Calculated properties

When As2In6NPSb2 in P1, No. 1 is calculated with PBE, the average bond length from N to its 4 closest atoms is 2.261 Å.
We ran PBE on Ga3N2P in Cmc21, No. 36 and found that its average bond length from N to its 4 closest atoms is 2.001 Å.